H16As3PF4 (#8); DFT (LDA) (remark: doubtful: it includes the strain energy of another functional's geometry); mixing enthalpy with respect to P63mc H4PF and P63mc H4AsF: 0.315 meV atom⁻¹
H16AsP3F4 (#8); SevenNet-l3i5+D3(BJ) (machine-learned potential); mixing enthalpy with respect to P63mc H4PF and P63mc H4AsF: -0.183 meV atom⁻¹